DFT results

| compound | space group | system | functional | result |
|---|---|---|---|---|
| Al2Cu3La | Cmmm, orthorhombic | - | DFT-r2SCAN | volume 16.9 Å³/atom |
| FeMgGe2O6 | C2/c, monoclinic | - | HSE06, on the structure from r2SCAN+U | electronic permittivity 3.31 |
| Pd9Mn2Ta (116) surface | I4/mmm, tetragonal | - | DFT-r2SCAN | surface energy 1.57 J/m2 |
| Mg2HgS3 | Fdd2 | - | evGW0 | calculated band gap 3.47 eV |
| NaGaS2 | I-42d | - | TASK | calculated excess of the least direct gap over the band gap in TASK 0.00 eV |
| ScIn3S6 | R3 | - | DFT-r2SCAN | shear modulus 30 GPa; Young's modulus 80 GPa |
| BaIn2Sb4 | Pnma | - | r2SCAN+rVV10 | lattice thermal conductivity in its best direction at 300 K by the Boltzmann equation in r2SCAN 1.60 W/(m K) |
| SrCaLaBiO6 | Pc | (010) surface | DFT-r2SCAN | ionization potential 5.78 eV |
| IrTh3Te2 | P4/mmm, tetragonal | - | DFT-r2SCAN | formation energy -0.97 eV/atom |
| Al2Ru3B2 | Cmmm, orthorhombic | - | r2SCAN with the coupling to phonons | Sommerfeld coefficient γ in r2SCAN, with any correction for spin-orbit coupling 11.69 mJ/(mol K²) |
| In4YLi3 | R-3m, rhombohedral | - | r2SCAN, intrinsic part, bands filled at 300 K | spin Hall conductivity in r2SCAN with the spin along its own flow 72 ħ/e S/cm; spin Hall conductivity in r2SCAN 156 ħ/e S/cm |
| ZnLa4Te3 | Cmmm, orthorhombic | - | rev-vdW-DF2 | density 6.37 g/cm³; energy above competing phases 42 meV/atom; states at Fermi level 0.63 per eV per atom |